{"compound": "BaSrPt", "space_group": "F-43m", "system": "(110) surface, 15.8 Å film", "method": "GGA-PBEsol", "surface energy σ [J m-2]": 0.50}
{"compound": "Hf2FeCu", "space_group": "Fm-3m", "system": "(110) surface, 4.5 Å film", "method": "r²SCAN", "mean density of states in a window of roughly ±0.2 eV centred on EF [states/eV per atom]": 0.941, "spin polarization ratio near the Fermi energy [%]": -22.43, "largest local spin magnetic moment μ_spin [μB]": 1.735}
{"compound": "Sb₂Se₂Te", "space_group": "R-3m, #166", "system": "Nb on the Sb site, sublattice concentration 1/14", "method": "r2SCAN+rVV10", "substitutional energy [eV]": -0.78}
{"compound": "Hf₃S₂SeTe₃", "space_group": "P31m, #157", "system": "neutral Te vacancy, 27-atom supercell", "method": "rVV10", "mean density of states in a window of roughly ±0.4 eV centred on EF [states/eV per atom]": 0.442}
{"compound": "Co₂PtNi₃ (010)", "space_group": "Amm2, #38", "system": "6.4 Å thick film", "method": "r²SCAN", "remark": "doubtful", "mean density of states in a window of roughly ±0.2 eV centred on EF [states/eV per atom]": 0.846}
{"compound": "Ba₃Pd₂Cu₂ (010)", "space_group": "C2/m, #12", "system": "10.9 Å thick film", "method": "r²SCAN", "surface energy σ [J m-2]": 0.71}
{"compound": "WFeCo₂", "space_group": "P4/mmm, #123", "system": "Ni on the Fe site, sublattice concentration 1/8", "method": "SevenNet-l3i5 (machine-learned potential)", "substitutional energy [eV]": -0.33}
{"compound": "Sr₂Cu₂ZnO₂Se₂ (100)", "space_group": "I4/mmm, #139", "system": "8.1 Å thick film", "method": "r2SCAN+D3(BJ)-ATM", "ionization energy [eV]": 3.88}
{"compound": "Pd₂AgCu₅", "space_group": "I4/mmm, #139", "system": "neutral Pd vacancy, 32-atom host supercell, chemical potentials taken from the elemental phases", "method": "r²SCAN", "defect formation energy [eV]": 1.71}
{"compound": "Ni₂Al₅", "system": "slab cut parallel to the (001) plane, approximately 10 Å thick", "method": "r²SCAN", "E_vac − EF [eV]": 4.48}
{"compound": "BaO₂", "space_group": "Cmce, #64", "system": "F on the O site (site 1 of 2), sublattice concentration 1/16", "method": "DD-RSH-CAM", "calculated energy of the lowest unoccupied state relative to the highest occupied state [eV]": 3.687, "total spin moment ms of the cell [μB]": 1, "largest local spin magnetic moment μ_spin [μB]": 0.416}
{"compound": "Sc₂SnO₂", "space_group": "I4/mmm, #139", "method": "GGA-PBEsol", "remark": "without LO-TO splitting", "highest-frequency Γ mode without LO–TO splitting [cm^-1]": 623}
{"compound": "Co2FeAl", "space_group": "Fm-3m", "system": "W substituting for Al, 1 in 8", "method": "r2SCAN+rVV10", "mean density of states in a window of roughly ±0.4 eV centred on EF [states/eV per atom]": 0.223, "spin polarization ratio near the Fermi energy [%]": 57.76, "total spin moment ms of the cell [μB]": 43, "largest local spin magnetic moment μ_spin [μB]": 3.024}
{"compound": "MnFe5CoGe", "space_group": "Pm", "method": "r²SCAN", "net magnetization [μ_B/atom]": 2.23}
{"compound": "CsLaTe₂", "space_group": "R-3m, #166", "system": "S on the Te site, sublattice concentration 1/14", "method": "r2SCAN+D3(BJ)-ATM", "calculated largest gap near EF [eV]": 1.985, "calculated energy of the lowest unoccupied state relative to the highest occupied state [eV]": 1.985}
{"compound": "Y4CuZn2Ga", "space_group": "R-3m", "method": "MACE-MPA-0 (machine-learned potential)", "elastic stiffness c44 [GPa]": 31.68, "Poisson's ratio (Voigt–Reuss–Hill average)": 0.273, "speed of sound (longitudinal, polycrystalline) [km s⁻¹]": 4.381, "polycrystalline transverse sound velocity [km s⁻¹]": 2.448, "Debye temperature (elastic) [K]": 287.4}
{"compound": "Y₅Pd₂Ag", "space_group": "Fmmm, #69", "system": "neutral Ag vacancy, 32-atom host supercell, chemical potentials taken from the elemental phases", "method": "GGA-PBEsol", "defect formation energy [eV]": 1.66}
{"compound": "NaCl-type InAs", "system": "Pt on the In site, sublattice concentration 1/16", "method": "rMS-RPBEl", "mean density of states in a window of roughly ±0.4 eV centred on EF [states/eV per atom]": 0.488}
{"compound": "MoNiAu₂", "space_group": "P4mm, #99", "system": "Cu on the Au site (next to 8 Au and 4 Mo), sublattice concentration 1/16", "method": "HSE12s", "remark": "doubtful: the cells may differ in a second way, such as a distortion that only some of them made, so their differences needn't come from the stated change", "mean density of states in a window of roughly ±0.4 eV centred on EF [states/eV per atom]": 0.450}
{"compound": "Ti₄GaC₂S (11-20)", "space_group": "P-6m2, #187", "system": "6.2 Å thick film", "method": "r²SCAN", "average nearest-neighbor distance [angstrom]": 2.164, "extent of the slab's atomic coordinates along the surface normal [angstrom]": 5.580, "minimum interatomic distance [angstrom]": 2.001}
{"compound": "LiNbO₂ (11-20)", "space_group": "R3m, #160", "system": "5.8 Å thick film", "method": "HSE", "electron affinity [eV]": 2.46}
{"compound": "Sc4SnBiN2", "space_group": "P-6m2", "system": "(11-20) surface, 5.0 Å film", "method": "HSE", "calculated band-gap energy [eV]": 0.00}
{"compound": "AgAl (100)", "space_group": "P4/nmm, #129", "system": "4.3 Å thick film", "method": "r2SCAN+D3(BJ)+SOC", "remark": "doubtful", "mean density of states in a window of roughly ±0.2 eV centred on EF [states/eV per atom]": 0.340}
{"compound": "Ba₂Cu₄Zn₅ (100)", "space_group": "C2/m, #12", "system": "10.2 Å thick film", "method": "GGA-PBEsol", "E_vac − EF [eV]": 2.62}
{"compound": "CmSe2", "space_group": "P4/nmm", "system": "Te substituting for Se (8-fold site), 1 in 16", "method": "GGA-PBEsol", "remark": "doubtful", "mean density of states in a window of roughly ±0.4 eV centred on EF [states/eV per atom]": 0.262, "spin polarization ratio near the Fermi energy [%]": -32.86}
{"compound": "Sc4As3S", "space_group": "Cmmm", "system": "neutral S-on-As antisite (site 1 of 2), 32-atom cell, from the pure elements", "method": "HSE", "remark": "doubtful: it includes the strain energy of another functional's geometry", "defect formation energy [eV]": -0.82}
{"compound": "Ti₆RhCu (100)", "space_group": "I4/mmm, #139", "system": "8.5 Å thick film", "method": "HSE", "calculated band-gap energy [eV]": 0.00}
{"compound": "NaAsS₂", "space_group": "Cc, #9", "system": "Cl on the S site (4-fold site), sublattice concentration 1/16", "method": "HSE", "calculated energy of the lowest unoccupied state relative to the highest occupied state [eV]": 1.037, "total spin moment ms of the cell [μB]": 1, "largest local spin magnetic moment μ_spin [μB]": 0.328}
{"compound": "GaBSb₂", "space_group": "R3m, #160", "system": "Sn on the Ga site, Sn doping level: 25%", "method": "GGA-PBEsol", "mean density of states in a window of roughly ±0.4 eV centred on EF [states/eV per atom]": 0.265}
{"compound": "Cu₁₄ZnIn", "space_group": "P4/mmm, #123", "system": "neutral Cu vacancy (site 5 of 5), 32-atom supercell", "method": "r²SCAN", "mean outward displacement of first-shell atoms from the defect site [angstrom]": -0.019, "maximum atomic displacement in the host lattice [angstrom]": 0.183}
{"compound": "ZnCdO₄", "space_group": "P2₁/c, #14", "method": "GGA-PBEsol", "εs": 10.8}
{"compound": "Li5CuO4", "space_group": "C2/m", "system": "neutral Li vacancy (site 2 of 3), 40-atom cell, from the pure elements", "method": "vdW-DF-cx", "remark": "doubtful: it includes the strain energy of another functional's geometry", "defect formation energy [eV]": 3.80}